Simulation summary

formula	symmetry	case	theory	remark	formation energy [eV]
Sr2H2BrI	No. 99	neutral I_Br, 24-atom supercell, referenced to the pure elements	r²SCAN	-	0.7
beta-bismuth monoiodide	No. 12	neutral V_I (site 1 of 2), in the bismuth-rich limit, using a cell of 24 atoms	r²SCAN	doubtful: it includes the strain energy of another functional's geometry	1.1
MgYSn2	No. 123	neutral V_Mg, 32-atom supercell, referenced to the pure elements	GGA-PBEsol	-	0.8
Y8GeAs4S3	No. 166	neutral B_i, 32-atom supercell, referenced to the pure elements	GGA-PBEsol	-	2.5
Hf2Zr2Co2In5	P2/m	neutral Zr vacancy, 33-atom cell, from the pure elements	r²SCAN	-	2.6
AgNiPtO4	No. 74	neutral V_Ni, 28-atom supercell, referenced to the pure elements	BEEF-vdW	doubtful: it includes the strain energy of another functional's geometry	3.3
Hf4Co7Ge3Si3	No. 160	neutral Co_Ge, 34-atom supercell, referenced to the pure elements	SevenNet-0 (machine-learned potential)	-	1.0
ScTi2PtN	No. 140	neutral V_Pt, 30-atom supercell, referenced to the pure elements	PET-OMAD-S (machine-learned potential)	-	4.1
CdZn2STe2	No. 21	neutral Cu_i, 24-atom supercell, referenced to the pure elements	GGA-PBEsol	-	1.0
TiSn3S8	No. 166	neutral V_S (next to 2 Sn and 1 Ti), 24-atom supercell, referenced to the pure elements	MACE-MPA-0 (machine-learned potential)	-	1.1
ordered Cd0.2Zn0.8Se0.2Te0.8	No. 8	neutral Cd_Te (site 4 of 4), 30-atom supercell, referenced to the pure elements	LAK	doubtful: it includes the strain energy of another functional's geometry	3.7
Ba3LaSn2O9	No. 164	neutral V_O (6-fold site), 30-atom supercell, referenced to the pure elements	HSE06	doubtful: it includes the strain energy of another functional's geometry	-2.0
Au3TaSe4	P-43m	neutral Ta vacancy, 32-atom cell, from the pure elements	r²SCAN	-	4.6
Zr5Pb3P	P63/mcm	neutral Zr vacancy (17-fold site), 36-atom cell, from the pure elements	GGA-PBEsol	-	2.7
HfZrPtTe6	P3m1	neutral Te vacancy (site 4 of 6), 36-atom cell, from the pure elements	optB88-vdW	doubtful: it includes the strain energy of another functional's geometry	1.6
MgYSc2O	No. 123	neutral Mg_Y, 30-atom supercell, referenced to the pure elements	GGA-PBEsol	-	0.9